First-principles data

Task: estimate the r²SCAN result for interstitial Ga near the a-Al2O3/a-InGaZn4O7 interface (in a-Al2O3, 0.2 Å from interface 1, nearest neighbours 4 O (q = +3) and 3 O + 2 Zn (q = +1)) (remark: one site in one model; a metastable level in HSE06; the same calculation in HSE06 missed its lab check).
Answer: ε(+2/+1) − E_VBM, a-InGaZn4O7 1.19 eV

Q: What does r²SCAN give for Zn on Hf's site near the interface of amorphous HfO2 on amorphous InGaZn4O7 (1.0 Å into the amorphous HfO2 from interface 2, at a site bonded to 7 O) (remark: one site in one model; a metastable level in HSE06; includes a wider rearrangement of the stack; involves a charge at which the stack's own anions bond to each other; the same calculation in HSE06 missed its lab check)?
A: The ε(+1/0) − E_VBM, a-InGaZn4O7 is 0.44 eV.